First-principles data

hexagonal GaN, gallium-site chromium, charge 0, spin 3/2, about C1 symmetry, nucleus: Ga with 4 N at 1.95 to 1.96 Å, 3.2 Å from the atom with the most spin, mean of 2 alike; r²SCAN on HSE06 geometries (remark: the isotropic part lacks core polarization; in a test radical the isotropic part was over 25% off the all-electron value); ⁶⁹Ga isotropic hyperfine coupling 29.2 MHz; ⁶⁹Ga anisotropic hyperfine parameter b (A∥ = a + 2b) 1.38 MHz